Computed values

r²SCAN+rVV10 predicts that LiPS (P21/m) has a lowest optical phonon at the zone centre (negative if imaginary) of 67.90 cm⁻¹.